Calculated properties

We ran DFT-PBEsol on In$_3$Ga$_4$P$_6$As (space group Cm) ((100) in-plane biaxial strain of -1.5%) and found that its harmonic average of the effective mass of holes over crystal directions is 0.164 m₀, its strain-induced change in total energy is 4.901 meV atom⁻¹ and its average in-plane stress (tensile positive) is -2.274 GPa. When Zr$_3$Ti$_2$Si$_3$ (space group Cmcm) ((100) in-plane biaxial strain of -1%) is calculated with PET-OMat-S (machine-learned potential), the atomic volume is 17.8 Å³/atom. We ran r2SCAN+D3(BJ) on CS$_2$ (space group Pa-3) and found that its harmonic average of the effective mass of holes over crystal directions is 1.663 m₀, its Hill shear modulus is 3.32 GPa, its Hill-averaged Young's modulus is 8.59 GPa, its elastic constant C$_{11}$ is 10.23 GPa and its elastic constant C$_{12}$ is 5.42 GPa. Experimentally, DyAgCu4 (F-43m) has a saturation moment per atom of 1.47 μB (AuBe5 type, polycrystal, 4.2 K, extrapolated to infinite field, Faraday magnetization). We ran HISS on DyAgCu4 (space group F-43m) (remark: doubtful: the run may have ended in a false, metastable or unconverged electronic or spin state) and found that its magnetic moment per atom is 0.77 Bohr magnetons per atom.